According to PBEsol, an isolated sheet of Sn2Ge2S4Te3Se (remark: doubtful) has a vacuum work function of 5.35 eV.
At the PBE level, a ZrRuN2(11-20) slab (R-3m, rhombohedral) (9.9 Å film) shows a vacuum work function of 4.01 eV.
In the lab, Ni (Fm-3m) shows a work function of 4.91 eV (mean of literature values). According to LDA, a hexagonal close-packed Ni(0001) slab (4.0 Å film) has a vacuum work function of 5.47 eV.
In the lab, the (0001) surface of Ru (P63/mmc) shows a work function of 5.52 eV (single crystal, (0001) face, photoemission). According to PBE, the (0001) surface of hcp Ru (P63/mmc) (10.6 Å film) has a vacuum work function of 4.96 eV.
According to WC, a BaCo2As2(101) slab (I4/mmm, tetragonal) (7.4 Å film) has a vacuum work function of 3.41 eV.
According to r²SCAN, a HfCoNiSi2(100) slab (I-4m2, tetragonal) (3.7 Å film) has a vacuum work function of 4.44 eV.
According to PBE, the (11-20) surface of TaNbC (P3m1) (4.7 Å film) has a vacuum work function of 3.53 eV.
According to PBE, Br substituting for S in a sheet of WSSe (1 in 12) (remark: doubtful) has a vacuum work function of 3.48 eV.
According to PBEsol, As substituting for S (next to 2 Mo and 1 Nb) in a sheet of NbMoS4 (6.25% As) (remark: doubtful) has a vacuum work function of 6.00 eV.
According to PBEsol, a WMoSi4(100) slab (C2/m, monoclinic) (7.8 Å film) has a vacuum work function of 4.52 eV.
According to PBEsol, a Fe3Co(010) slab (Cmmm, orthorhombic) (5.9 Å film) has a vacuum work function of 5.01 eV.
At the r²SCAN+D3(BJ) level, a CrB-type CaSi(001) slab (9.7 Å film) shows a vacuum work function of 3.48 eV.